DFT results

We ran optB88-vdW on NaLiAu2Pb2Te4 in P2 and found that its volume is 32 Å³ per atom.
We ran PBEsol on SrPt4Ag in F-43m and found that its lowest optical phonon at the zone centre (negative if imaginary) is 61.62 cm⁻¹, its electron-phonon coupling constant λ is 0.378 and its electrons' mean free path at 300 K is 6.175 nm.